According to r²SCAN, an indium-on-silicon substitution in β-Si$_3$N$_4$ (charge -1) has an indium–nitrogen distance for the 3 closest nitrogen neighbors of 2.02 Å, an In–N bond-stretching force constant (3 nearest N neighbours) of 14.9 eV/Å², a 4th shortest In–N interatomic distance of 2.04 Å and a spring constant along the line from indium to the 4th closest nitrogen atom of 13.7 eV/Å².